formula & system & method & remark & result \\
\hline
unsupported 8-cation-layer HfO$_{2}$ (-111) slab cleaved from the monoclinic P21/c phase & per face and per 44 Å² cell: 4 O exchanged, each for 2 F & r2SCAN+rVV10 & not checked against measurements & surface energy σ (mean of both faces, relative to the crystal and free HF and H2O at 0 K) -1.02 J/m2; relative energy (references: monoclinic P21/c bulk, free HF and free H$_{2}$O, 0 K) -174.0 meV per cation; oxygen-to-fluorine substitution energy of the bare film per O replaced by 2 F (reactant HF, byproduct H$_{2}$O, negative if favorable) -1.718 eV; magnitude of the vacuum-level offset between the two faces 0.00 eV; ionization potential change ΔI compared with the bare slab (bulk valence band top to vacuum level, both faces averaged) 2.69 eV \\
a free-standing (-111) film of 5 cation layers cut from monoclinic (P21/c) Hf0.5Zr0.5O2 & Hf and Zr in alternate planes, with 1 × (O added as a peroxide) on each face per 44 Å² cell & r2SCAN+rVV10 & not checked against measurements & surface energy σ (mean of both faces, relative to the crystal and free O2 at 0 K) 1.49 J/m2; formation energy relative to monoclinic P21/c bulk and gas-phase O$_{2}$ at 0 K 408.2 meV per cation; chemisorption energy per O from O$_{2}$ as a peroxo species on the bare film (negative when favoured) 0.161 eV; magnitude of the vacuum-level offset between the two faces 0.03 eV; ionization potential change ΔI compared with the bare slab (bulk valence band top to vacuum level, both faces averaged) 0.20 eV \\
free-standing (010) slab of polar orthorhombic (Pca21) ZrO$_{2}$ with 6 cation layers & polar along c, each face carrying 3 H$_{2}$O per 27 Å² surface cell & one-shot HSE06 on r2SCAN+rVV10 orbitals and geometries & the same calculation in r2SCAN+rVV10 missed its lab check & surface energy σ (mean of both faces, relative to the crystal and free H2O at 0 K) -0.32 J/m2; ΔE$_{ads}$ per H$_{2}$O vs. the bare slab (exothermic if negative) -1.155 eV \\